monoclinic caustic soda (P2_1/m), (010)-oriented surface, 6.7 Å thick layer / LDA / electron affinity: 1.75 eV
ordered Mg0.5Hg0.5S (R3m) / revPBE / hole mass (harmonic mean over directions): 0.302 m_e
tantalum monoarsenide (I4_1md) / PET-OMAD-S (machine-learned potential) / volume: 17.1 Å³/atom
TiW7 (Cmmm), (010)-oriented surface, 4.5 Å thick layer / PBEsol / work function: 4.70 eV